Mg4CuZn in I422 by DFT-PBEsol → density of states within about 0.4 eV of the Fermi level 0.352 states/eV per atom
ordered AuTe0.5Se0.5 in Cmc2_1, orthorhombic by vdW-DF3-opt1 → density of states within about 0.4 eV of the Fermi level 0.325 states/eV per atom
AlB2-type yttrium diboride by vdW-DF-cx → density of states within about 0.4 eV of the Fermi level 0.348 states/eV per atom
SrScPt2Zn in F222, orthorhombic by MS0 → density of states within about 0.4 eV of the Fermi level 0.528 states/eV per atom